Simulation summary

Si at the Σ5 (310)[001] symmetric tilt grain boundary in bcc Ta, one solute atom per 1.04 nm² by PBEsol (remark: the same calculation in r2SCAN missed its lab check) => min E$_{seg}$ vs. substitutional solute in bulk Ta (E$_{seg}$ < 0: segregation favored) -1.23 eV
MgZnSe2 (P-4m2), Si on Mg's site, an ordered alloy by DD-RSH-CAM => nearest-neighbour Si–Se distance, charge state +2 2.29 Å, off-center displacement of Si (charge state +2) 0.01 Å, nearest-neighbour Si–Se distance, charge state 0 2.39 Å, off-center displacement of Si (charge state 0) 1.55 Å
reaction Co(iPr-dad)2* → Co(iPr-dad)* + iPr-dad* on Si-terminated CoSi2(111) precovered with 6.1 H per nm², 1.49 nm² cell, iPr-dad: 1,4-diisopropyl-1,4-diazabutadiene by optB88-vdW//rev-vdW-DF2 (remark: the same calculation in rev-vdW-DF2 missed its lab check on clean surfaces' barriers; a structure isn't fully relaxed) => forward activation barrier from the adsorbed reactant 1.11 eV, coverage-induced shift of the transition-state energy from its clean-surface value, both relative to the gas phase 0.62 eV
AlN, Ga–Hf defect pair (GaAl–HfAl), minimum-energy configuration at every charge state by HSE06 (remark: a charge isn't stable at this strain; not checked against measurements) => ε(+1/0) − E$_{VBM}$ at +2% biaxial (001) strain 4.740 eV
A-La$_2$O$_3$, Ni substitutional on La (NiLa), total magnetic moment 2 μB for q = -1 and 1 μB for q = -2, metastable configuration at q = -1 by r2SCAN (remark: it has rearranged away from the named sites; such values missed their lab check) => PL FWHM (0 K, electron capture, initial charge -1) 0.44 eV
TaCl5 adsorbed on bare monoclinic HfO2(001), coverage 0.95 per nm², intact by HSE06-D3//r2SCAN+rVV10 (remark: not checked against measurements; the surface is metastable, as it has a lower form; at best metastable, as a reacted form is lower in r2SCAN+rVV10) => E$_{slab}$+ads − E$_{slab}$ − E$_{ads}$,free -3.75 eV
monoclinic Ga$_2$O$_3$, S–Zn defect pair (SO–ZnGa), minimum-energy configuration at every charge state by r2SCAN (remark: not checked against measurements) => lowest of the three principal elastic dipole components, charge +1, Fermi level pinned to the VBM (positive = lattice dilation) 5.8 eV, middle eigenvalue of the elastic dipole tensor, charge state +1, E$_F$ at the valence band maximum (positive for lattice expansion) 17.4 eV, largest principal value of the elastic dipole tensor in charge state +1 with the Fermi level at the VBM (positive for lattice expansion) 20.4 eV
hydroxylated α-Al$_2$O$_3$(0001) termination with 15.3 μ-OH/nm², C atom (in a molecule with no bond to the surface; bonded to 3 H and N; one of 10 alike) of intact adsorbed Ta(NMe2)5, adsorbed at an areal density of 0.73/nm² by HSE06 ΔSCF on r2SCAN+rVV10 geometries (remark: not checked against measurements) => C 1s CLS relative to the C bound to 3 H and N in gas-phase PDMAT -0.80 eV
Si–N bond cleavage in SiF$_3$-N(SiH$_3$)$_2$ (silicon nitride cluster model) via acid hydrolysis with aqueous H$_3$O⁺, plus 6 explicit H2O, etchant conc. 1 M, proceeding associatively by r2SCAN-D4/SMD//B3LYP-D4 (remark: this method missed its lab check; probably too high, as the hydronium must stay beside the bond) => Gibbs free energy of association of the separated reactants into the reactant complex at 25 °C 30.1 kJ mol⁻¹, Gibbs energy of activation Δ‡G for TS1 measured from the isolated reactants (formation of the Si-O bond, 25 °C) 37.5 kJ mol⁻¹, ΔG for forming the first intermediate, an adduct, from the separate reactants at 25 °C 15.9 kJ mol⁻¹, relative Gibbs energy of the adduct INT2 (25 °C, separated reactants as zero) 18.0 kJ mol⁻¹, free energy of the H-transfer transition state TS3 relative to the isolated reactants at 25 °C 24.6 kJ mol⁻¹, G$_{rel}$ of the 3rd intermediate (adduct, T = 25 °C, zero at isolated reactants) 10.8 kJ mol⁻¹
bare β-Si3N4(0001), reaction SiH(NMe2)3 → SiH(NMe2)2* + NMe2* (dissociative adsorption), simulation box cross-sectional area: 1.50 nm2 by rev-vdW-DF2//r2SCAN+rVV10 (remark: not checked against measurements) => ΔE$_{ads}$ of the pre-reaction complex (negative when bound) -3.63 eV, E(product) − E(separated reactants) -2.54 eV, ΔE$_r$ (separated reactants → product) at the best site found -4.61 eV
gallium interstitial close to the amorphous Al$_2$O$_3$/amorphous InGa$_3$Zn$_2$O$_8$ interface, 6.8 Å into the amorphous InGa3Zn2O8 from interface 1, bonded to 4 O at charge +3, bonded to 1 In + 3 O at charge +1 by HSE06 (remark: one site in one model; one charge is only metastable; includes a wider rearrangement of the stack; not converged with the cell's size; this method missed its lab check) => thermodynamic transition level ε(+3/+2) relative to the valence band maximum of amorphous InGa$_3$Zn$_2$O$_8$ 4.32 eV, E$_C$ − E$_t$ (+3/+2, a-InGa$_3$Zn$_2$O$_8$) -1.46 eV, thermodynamic transition level ε(+3/+2) relative to the valence band maximum of amorphous Al$_2$O$_3$ 4.10 eV, E$_C$ − E$_t$ (+3/+2, a-Al$_2$O$_3$) 1.34 eV
CuAl2 (I4/mcm), Mn-O pair (Mn on Cu's site and interstitial O), θ phase structure, 96-site supercell, 3.84 Å apart, sharing 1 host neighbour, O beside 4 Al by r2SCAN => minimum O-Al distance 1.91 Å
a-GaZnO (Ga:Zn = 1:1), O atom (bonded to 2 Ga and 1 Zn; 3.45 Å from the defect) at an O vacancy (charge 0; the missing O was bonded to 3 Ga; nearest metals Ga at 1.6 Å, Ga at 1.7 Å, Ga at 2.4 Å, Zn at 3.0 Å and Zn at 3.4 Å) by LAK on r2SCAN geometries (remark: such values missed their lab check; a learned potential made the glass) => ¹⁷O QCC (C_Q) 4.44 MHz
amorphous In-Ga-Zn oxide (In:Ga:Zn = 4:1:1), O atom (bonded to 3 In; 2.70 Å from the defect) at an O vacancy holding two H (charge 0; as two H on metals; the missing O was bonded to 3 In; nearest metals In at 2.1 Å, In at 2.2 Å, In at 2.2 Å, In at 3.0 Å and In at 3.4 Å) by r2SCAN (remark: such values missed their lab check; a learned potential made the glass) => ¹⁷O QCC (C_Q) 4.22 MHz, EFG asymmetry parameter η 0.34
W (Im-3m), free-standing 1.12 nm thick (110) film, 5 atomic layers, with 7 H atoms/nm² adsorbed in an ordered layer on the top face, 300 K, current along [001] by RPBE on rescaled r2SCAN geometries (remark: not checked against measurements) => width-normalised Sharvin conductance G$_{Sh}$/W 15.2 G₀/nm, conductance per unit cross-section in the ballistic limit 1.04 ×10¹⁵ S/m², conductance per unit cross section relative to bulk in the ballistic limit 1.16, fraction of bulk conductivity at the same constant scattering time 0.818, ballistic conductance normalized to the clean-film value in the same crystallographic direction 0.869
(101) surface of α-cristobalite SiO$_2$ with 4.9 Q³ silanols per nm², reaction O-SiH2(SiH3)* + NH3 → O-SiH2(NH2)* + SiH4 (co-reactant's ligand exchange; following O-H* + Si3H8 → O-SiH2(SiH3)* + SiH4; the grafted Si is bonded to one O of the surface), simulation box cross-sectional area: 1.63 nm2 by rev-vdW-DF2//r2SCAN+rVV10 (remark: r2SCAN+rVV10 missed its lab check on barriers; a higher saddle may lie on the way) => activation energy from the adsorbed state 1.63 eV, transition-state energy relative to the separated reactants 0.87 eV, transition-state energy relative to the adsorbed products 1.62 eV
Mo (Im-3m, no. 229), pair of substitutional titanium (replacing molybdenum) and interstitial boron atoms, supercell with 108 lattice sites by r2SCAN => Ti–B separation in the most stable configuration found 4.81 Å
monoclinic ZrO2 (P21/c), Ta on Zr's site next to Y on Zr's site, charge -1, spin 1/2, about C1 symmetry, nucleus: Ta with 7 O at 2.01 to 2.24 Å, part of the defect and with the most spin by HSE06 => net unpaired spin inside the atomic Voronoi polyhedron 0.651 electrons, site-projected net spin of s character (PAW sphere) 0.077 electrons, integrated p spin density inside the atomic PAW sphere 0.001 electrons, d contribution to the site's PAW-sphere spin magnetisation 0.646 electrons, atomic f spin population ρ$_f$ (PAW sphere) 0.001 electrons
HfZrO4 (Pc), Sr on Hf's site next to W on Hf's site, polar orthorhombic phase, Hf and Zr in alternate (001) planes, charge -2, spin 1, about C1 symmetry, nucleus: Sr with 8 O at 2.26 to 3.02 Å, part of the defect, 3.71 Å from the atom with the most spin by DD-PBE0 on HSE06 geometries => nuclear quadrupole coupling constant of ⁸⁷Sr 45.1 MHz, net unpaired spin inside the atomic Voronoi polyhedron 0.002 electrons
pristine Al(100) after an uptake of 12.6 F atoms nm⁻², recoil ejection of AlF from the surface, kick along the outward normal to the group AlF as a whole with ligands that it shared with its neighbours, which has 5 Al-F, 2 Al-Al and 1 F-Al bonds to the surface and whose Al lies 1.16 Å below the highest atom, 1.27 nm² cell at 0 K, one trajectory after a recoil of 13.35 eV by r2SCAN molecular dynamics => net restoring force F acting on the recoiling AlF at 72.1 fs 1.54 eV/Å, net restoring force F acting on the recoiling AlF at 87.09 fs 2.25 eV/Å, net restoring force F acting on the recoiling AlF at 107.18 fs 2.61 eV/Å, net restoring force F acting on the recoiling AlF at 141.3 fs 0.03 eV/Å
reaction Cu(hfac)(vtms)(g) + 7/2 N2O(g) → Cu(s) + vtms(g) + 5/4 CF4(g) + 7/4 CO2(g) + 2 CO(g) + 7/2 N2(g) + HF(g), hfac: hexafluoroacetylacetonate, vtms: vinyltrimethylsilane, SiC5H12 by ωB97M(2) with measured sublimation enthalpies (remark: the same calculation in ωB97M-V missed its lab check) => Δ$_r$H(298 K) -10.33 eV
amorphous oxide with a metal composition of In:Ga:Zn = 1:2:1, Zn atom (bonded to 4 O at 1.89 to 2.23 Å), defect-free, melt-quenched sample 6 by r2SCAN (remark: such values missed their lab check; a learned potential made the glass) => nuclear quadrupole coupling constant C_Q of ⁶⁷Zn 27.4 MHz, EFG asymmetry parameter η 0.71
Re (P63/mmc), F migration by the interstitial mechanism, in the fastest direction, along [001], under 1 bar each of HF and H2, as if the solution stayed dilute and no compound formed by RPBE + harmonic transition-state theory on rescaled r2SCAN geometries and vibrations (remark: not checked against measurements; reaching this path from the most stable site may cost more) => log₁₀ of the permeability Φ (atoms m⁻¹ s⁻¹) at 100 °C -63.0, log₁₀ of the permeability Φ (atoms m⁻¹ s⁻¹) at 400 °C -27.2, log₁₀ of the permeability Φ (atoms m⁻¹ s⁻¹) at 800 °C -10.6
amorphous oxide with a metal composition of In:Ga:Zn = 2:1:2, O atom (neighbours Zn at 1.97 Å (which has 4 O), Zn at 2.09 Å (5 O), In at 2.10 Å (5 O), In at 2.18 Å (6 O)), defect-free quenched configuration #7, spectral broadening 1 eV, measured ZnO peak used as the energy calibration standard by r2SCAN with half a core hole (remark: not checked against measurements; a learned potential made the glass) => X-ray absorption cross-section σ at O K-edge peak 1 of 2 1.01 Mb, O K-edge XAS peak cross-section (peak 2 of 2) 0.85 Mb